Calculated properties

[PBEsol on HSE06 geometries] Ge-I, substitutional Cr atom (Cr(Ge)), at the measured lattice, charge 0, spin 1, about Td symmetry, nucleus: Ge with 4 Ge at 2.45 Å, 7.97 Å from the atom with the most spin, mean of 12 alike (remark: may be spin-contaminated; the isotropic part lacks core polarization): a_iso(⁷³Ge) = 0.67 MHz, ⁷³Ge anisotropic hf coupling A_aniso (A∥ = A_iso + 2A_aniso) = 0.17 MHz